[transition-state theory on r²SCAN+rVV10] clean (111) surface of copper, reaction Ru(tmm)(CO)3 → Ru(tmm)(CO)2* + CO* (Ru(tmm)(CO)3 = tricarbonyl(trimethylenemethane)ruthenium) at a full inhibitor layer of 1-hexene (bound by BuCHCH2 → C6H11* + ½ H2; 2.7 per nm²), less one molecule per cell,, 1.48 nm² supercell, gas pressure 10 Pa (remark: not checked against measurements; an unconfirmed saddle; the inhibitors move aside, over an unknown barrier; with estimated vibrations): E_a(from adsorbed state, 250 °C) in the Arrhenius rate law = 0.57 eV, log10 of the frequency factor for reaction of the adsorbed molecule in s⁻¹ at 250 °C = 13.1, log10 k_fwd (k_fwd in s⁻¹, adsorbed reactant) at 250 °C = 7.6, log10 of the rate constant of the reverse reaction in s⁻¹ at 250 °C = 1.8, log10 of the forward rate per site in s⁻¹ at 250 °C, ignoring the reverse reaction = 3.8
[transition-state theory on rev-vdW-DF2//r²SCAN+rVV10] bare W(110), reaction MoCl5 → MoCl4* + Cl* at a full inhibitor layer of pinacolborane (bound by HBpin → BC6H12O2* + ½ H2; 2.7 per nm²), less one molecule per cell,, 1.48 nm² cell, gas at 10 Pa (remark: not checked against measurements; from a constrained structure, not a true saddle; with estimated vibrations): E_a(from adsorbed state, 400 °C) in the Arrhenius rate law = 0.58 eV, log10 k_fwd (k_fwd in s⁻¹, adsorbed reactant) at 400 °C = 8.9, log10 of the reactive uptake coefficient at 400 °C = 0.0
[transition-state theory on HSE06-D3(BJ)//r²SCAN+rVV10] NH2- and H-passivated Si(100)-(2×1) with one of each on every dimer and the NH2 groups lined up on a single side of the row, reaction MoOCl4 → MoCl4* + O*, 1.18 nm² supercell, gas pressure 10 Pa (remark: r2SCAN+rVV10 missed its lab check on sticking probabilities; an electron probably moves on adsorption; with estimated vibrations): E_a(from adsorbed state, 250 °C) in the Arrhenius rate law = 0.86 eV, log10 k_fwd (k_fwd in s⁻¹, adsorbed reactant) at 250 °C = 5.6
[transition-state theory on rev-vdW-DF2//r²SCAN+rVV10] hydroxylated rutile SnO2(110), with 4.7 terminal OH and 4.7 bridging OH per nm², reaction O-H* + Ru(tmm)(CO)3 → O-Ru(CO)3(tmm·H)* (Ru(tmm)(CO)3 = tricarbonyl(trimethylenemethane)ruthenium), 1.29 nm² cell, gas at 10 Pa (remark: this method missed its lab check on sticking probabilities; a lower path may exist; other bonds change too; sensitive to the slab's thickness): E_a(from adsorbed state, 250 °C) in the Arrhenius rate law = 1.07 eV, log10 k_fwd (k_fwd in s⁻¹, adsorbed reactant) at 250 °C = 1.9, log10 of the rate constant of the reverse reaction in s⁻¹ at 250 °C = 5.9, log10 of the forward rate per site in s⁻¹ at 250 °C, ignoring the reverse reaction = -7.7
[transition-state theory on ωB97M-V//r²SCAN+rVV10] amorphous HfO2 with 6.7 F per nm², reaction MoO2Cl2 → MoO2Cl* + Cl* (with one of the surface's O pulled off it and onto the Mo in the product's settled form), 1.19 nm² cell, gas at 10 Pa (remark: r2SCAN+rVV10 missed its lab check on sticking probabilities; includes a rearrangement of the surface; one patch of a glass that a learned potential made; the slab has a lower form): E_a(from adsorbed state, 250 °C) in the Arrhenius rate law = 0.42 eV, log10 k_fwd (k_fwd in s⁻¹, adsorbed reactant) at 250 °C = 8.9, log10 of the forward rate per site in s⁻¹ at 250 °C, ignoring the reverse reaction = 4.2
[transition-state theory on optB88-vdW//r²SCAN+rVV10] bare cubic TaN(100), distorted, reaction Hf(NMe2)4 → C8H23HfN4* + H* (by C-H scission, on the surface's metal atoms; Hf(NMe2)4 = tetrakis(dimethylamido)hafnium) at a full inhibitor layer of bis(dimethylamino)dimethylsilane (bound by SiMe2(NMe2)2 → SiC4H12N* + C2H6N*; 1.3 per nm²), less one molecule per cell,, 1.54 nm² cell, gas at 10 Pa (remark: not checked against measurements; its electronic state is in doubt; the ideal slab's distortion is peculiar to this cell; with estimated vibrations): E_a(from adsorbed state, 250 °C) in the Arrhenius rate law = 0.28 eV, log10 k_fwd (k_fwd in s⁻¹, adsorbed reactant) at 250 °C = 10.4, log10 of the rate constant of the reverse reaction in s⁻¹ at 250 °C = 6.2, log10 of the reactive uptake coefficient at 250 °C = 0.0
[transition-state theory on r²SCAN+rVV10] methylated amorphous SiO2 with 2.8 × 10¹⁴ Si-CH3/cm² and 1.4 × 10¹⁴ OH/cm² (SiOCH model), reaction Co(CO)3(NO) → Co(CO)2(NO)* + CO at a full inhibitor layer of (dimethylamino)trimethylsilane (bound by SiMe3(NMe2) + H* → SiC3H9* + C2H7N; 0.7 per nm²), 1.45 nm² supercell, gas pressure 10 Pa (remark: not checked against measurements; from a constrained structure, not a true saddle; one patch of a glass that a learned potential made; the slab may have a lower form; with estimated vibrations): E_a(from adsorbed state, 250 °C) in the Arrhenius rate law = 1.57 eV, log10 of the frequency factor for reaction of the adsorbed molecule in s⁻¹ at 250 °C = 13.3, log10 k_fwd (k_fwd in s⁻¹, adsorbed reactant) at 250 °C = -1.9, log10 of the rate constant of the reverse reaction in s⁻¹ at 250 °C = 11.1, log10 of the reactive uptake coefficient at 250 °C = -14.4
[transition-state theory on optB88-vdW//r²SCAN+rVV10] clean TiN(100) surface, reaction Ru(EtCp)2 → C14H17Ru* + H* (by C-H scission, on the surface's metal atoms; Ru(EtCp)2 = bis(ethylcyclopentadienyl)ruthenium) at a full inhibitor layer of (dimethylamino)dimethyl(octyl)silane (bound by SiMe2(nOct)(NMe2) → SiC12H28N* + ½ H2; 1.1 per nm²), less one molecule per cell,, 1.78 nm² supercell, gas pressure 10 Pa (remark: not checked against measurements; its electronic state is in doubt; with estimated vibrations): E_a(from adsorbed state, 250 °C) in the Arrhenius rate law = 1.39 eV, log10 k_fwd (k_fwd in s⁻¹, adsorbed reactant) at 250 °C = 0.1, log10 of the rate constant of the reverse reaction in s⁻¹ at 250 °C = 5.6, log10 of the reactive uptake coefficient at 250 °C = -5.6
[transition-state theory on rev-vdW-DF2//r²SCAN+rVV10] clean (10-10) surface of ruthenium, reaction Ru(EtCp)2 → C14H17Ru* + H* (by C-H scission; Ru(EtCp)2 = bis(ethylcyclopentadienyl)ruthenium) at a full inhibitor layer of (dimethylamino)trimethylsilane (bound by SiMe3(NMe2) → SiC5H14N* + ½ H2; 2.2 per nm²), less one molecule per cell,, 0.92 nm² supercell, gas pressure 10 Pa (remark: not checked against measurements; crowded by its periodic images; its electronic state is in doubt; r2SCAN+rVV10's magnetism here may be an artefact; with estimated vibrations): E_a(from adsorbed state, 250 °C) in the Arrhenius rate law = 0.42 eV, log10 k_fwd (k_fwd in s⁻¹, adsorbed reactant) at 250 °C = 9.6
[transition-state theory on HSE06-D3(BJ)//r²SCAN+rVV10] wurtzite CoO(0001) with 5.7 bridging OH per nm² (a model of cobalt's native oxide), carrying the product of Mo(CO)6 → Mo(CO)5* + CO, reaction Mo(CO)5* + H2 → Mo(CO)5(H2) (which leaves the surface), 1.40 nm² cell, gas at 10 Pa (remark: not checked against measurements): E_a(from adsorbed state, 250 °C) in the Arrhenius rate law = 0.82 eV, log10 k_fwd (k_fwd in s⁻¹, adsorbed reactant) at 250 °C = 3.7, log10 of the rate constant of the reverse reaction in s⁻¹ at 250 °C = 9.8, log10 of the reactive uptake coefficient at 250 °C = -8.9
[transition-state theory on rev-vdW-DF2//r²SCAN+rVV10] clean (110) surface of molybdenum, reaction [C4H9O3P]H* + MoF6 → [C4H9O3P]MoF5* + HF at a full inhibitor layer of butylphosphonic acid (bound by BuPO3H2 → PC4H10O3* + ½ H2; 5.9 per nm²), less one molecule per cell,, 1.54 nm² supercell, gas pressure 10 Pa (remark: not checked against measurements; each molecule is taken to wait as the bound ion; from a constrained structure, not a true saddle; the adsorbed precursor is ionized, so this holds only at about one per cell; the reference layer relaxed to a lower form; the top may be a constrained point on the way into the layer; with estimated vibrations): E_a(from adsorbed state, 400 °C) in the Arrhenius rate law = 1.70 eV, log10 k_fwd (k_fwd in s⁻¹, adsorbed reactant) at 400 °C = -0.6
[transition-state theory on rev-vdW-DF2//r²SCAN+rVV10] amorphous MoO3 with 4.1 OH per nm² (a model of molybdenum's native oxide), reaction Ru(tmm)(CO)3 → Ru(tmm)(CO)2* + CO (Ru(tmm)(CO)3 = tricarbonyl(trimethylenemethane)ruthenium) at a full inhibitor layer of aniline (bound by aniline + OH* → C6H6N* + H2O; 2.7 per nm²), 1.46 nm² cell, gas at 10 Pa (remark: not checked against measurements; from a constrained structure, not a true saddle; one patch of a glass that a learned potential made; with estimated vibrations): E_a(from adsorbed state, 250 °C) in the Arrhenius rate law = 1.75 eV, log10 k_fwd (k_fwd in s⁻¹, adsorbed reactant) at 250 °C = -2.8, log10 of the rate constant of the reverse reaction in s⁻¹ at 250 °C = 8.0, log10 of the reactive uptake coefficient at 250 °C = -14.8
[transition-state theory on rev-vdW-DF2//r²SCAN+rVV10] clean (111) surface of iridium, reaction Hf(NMe2)4 → C8H23HfN4* + H* (by C-H scission; Hf(NMe2)4 = tetrakis(dimethylamido)hafnium), 1.02 nm² supercell, gas pressure 10 Pa (remark: this method missed its lab check on sticking probabilities; crowded by its periodic images): E_a(from adsorbed state, 250 °C) in the Arrhenius rate law = 0.69 eV, log10 k_fwd (k_fwd in s⁻¹, adsorbed reactant) at 250 °C = 6.0, log10 of the rate constant of the reverse reaction in s⁻¹ at 250 °C = 3.6, log10 of the reactive uptake coefficient at 250 °C = 0.0
[transition-state theory on rev-vdW-DF2//r²SCAN+rVV10] bare (001) surface of tetragonal β-Mo2N-type W2N, reaction MoCl5 → MoCl3* + Cl* + Cl* (in which further bonds part too), 1.46 nm² supercell, gas pressure 10 Pa (remark: this method missed its lab check on sticking probabilities; its electronic state is in doubt; the slab has a lower form): E_a(from adsorbed state, 250 °C) in the Arrhenius rate law = 0.38 eV, log10 k_fwd (k_fwd in s⁻¹, adsorbed reactant) at 250 °C = 9.3, log10 of the forward rate per site in s⁻¹ at 250 °C, ignoring the reverse reaction = 4.1
[transition-state theory on optB88-vdW//r²SCAN+rVV10] a-Al2O3 (F coverage: 7.2 nm⁻²), reaction F* + MoCl5 → Cl* + MoFCl4, 1.11 nm² supercell, gas pressure 10 Pa (remark: r2SCAN+rVV10 missed its lab check on sticking probabilities; includes a rearrangement of the surface; one patch of a glass that a learned potential made; other bonds change too; the adsorbed molecule has a nearly broken bond; the slab has a lower form; with estimated vibrations): E_a(from adsorbed state, 250 °C) in the Arrhenius rate law = 0.34 eV, log10 k_fwd (k_fwd in s⁻¹, adsorbed reactant) at 250 °C = 8.8, log10 of the forward rate per site in s⁻¹ at 250 °C, ignoring the reverse reaction = 4.1
[transition-state theory on rev-vdW-DF2//r²SCAN+rVV10] OH-terminated a-WO3 (4.1 OH/nm²) as a model for tungsten native oxide, reaction O-H* + Ru(chd)(CO)3 → O-Ru(CO)3(chd·H)* (Ru(chd)(CO)3 = tricarbonyl(1,3-cyclohexadiene)ruthenium), 1.46 nm² supercell, gas pressure 10 Pa (remark: this method missed its lab check on sticking probabilities; a higher saddle may lie on the way; one patch of a glass that a learned potential made): E_a(from adsorbed state, 250 °C) in the Arrhenius rate law = 0.73 eV, log10 k_fwd (k_fwd in s⁻¹, adsorbed reactant) at 250 °C = 4.8, log10 of the rate constant of the reverse reaction in s⁻¹ at 250 °C = 5.8, log10 of the forward rate per site in s⁻¹ at 250 °C, ignoring the reverse reaction = -3.9
[transition-state theory on optB88-vdW//r²SCAN+rVV10] disordered RuO2 layer on Ru(0001), with 3.8 OH per nm² (a model of ruthenium's native oxide), reaction O-H* + Ru(acac)3 → O-Ru(acac)2* + Hacac (Ru(acac)3 = tris(acetylacetonato)ruthenium), 1.57 nm² cell, gas at 10 Pa (remark: r2SCAN+rVV10 missed its lab check on sticking probabilities; its electronic state is in doubt; one patch of a glass that a learned potential made): E_a(from adsorbed state, 250 °C) in the Arrhenius rate law = 1.10 eV, log10 k_fwd (k_fwd in s⁻¹, adsorbed reactant) at 250 °C = 2.4, log10 of the rate constant of the reverse reaction in s⁻¹ at 250 °C = 3.3, log10 of the reactive uptake coefficient at 250 °C = -2.6
[transition-state theory on rev-vdW-DF2//r²SCAN+rVV10] bare Rh(111), reaction [C4H9S]* + Hf(NMe2)4 → NMe2* + [C4H9S]Hf(NMe2)3 (Hf(NMe2)4 = tetrakis(dimethylamido)hafnium) at a full inhibitor layer of butanethiol (bound by BuSH → C4H9S* + ½ H2; 7.0 per nm²), less one molecule per cell,, 0.99 nm² cell, gas at 10 Pa (remark: not checked against measurements; a surface atom is drawn up, over an unknown barrier; an inhibitor lifts off the surface, over an unknown barrier; from a constrained structure, not a true saddle; its electronic state is in doubt; r2SCAN+rVV10's magnetism here may be an artefact; the reference layer relaxed to a lower form; with estimated vibrations): E_a(from adsorbed state, 250 °C) in the Arrhenius rate law = 3.69 eV, log10 k_fwd (k_fwd in s⁻¹, adsorbed reactant) at 250 °C = -27.1, log10 of the reactive uptake coefficient at 250 °C = -41.7
[transition-state theory on HSE06-D3(BJ)//r²SCAN+rVV10] a-Si3N4 slab terminated by NH2 (4.3 nm⁻²) and NH (4.3 nm⁻²), reaction C4H11O3Si* + H2 → Si(nBu)(OH)3 + H* at a full inhibitor layer of butyltrihydroxysilane (bound by Si(nBu)(OH)3 + NH2* → SiC4H11O3* + NH3; 3.4 per nm²), 1.16 nm² supercell, gas pressure 10 Pa (remark: r2SCAN+rVV10 missed its lab check on layers' densities and losses; its edge-sharing tetrahedra may be unusually reactive; one patch of a glass that a learned potential made; the slab has a lower form): E_a(from adsorbed state, 250 °C) in the Arrhenius rate law = 2.84 eV, log10 k_fwd (k_fwd in s⁻¹, adsorbed reactant) at 250 °C = -16.6, log10 of the rate constant of the reverse reaction in s⁻¹ at 250 °C = -1.6, Arrhenius activation energy of the gaseous product's desorption step, 250 °C = 1.13 eV, log10 k in s⁻¹ for the product desorption step at 250 °C = 9.5, log10 of the reactive uptake coefficient at 250 °C = -30.4